Simulation summary

formula  symmetry  system  observed  functional  E_vac − E_F [eV]
rock salt HfN  Fm-3m, #225  (001) slab, 9.0 Å film  HfN (Fm-3m): work function = 3.7 eV  r²SCAN  2.1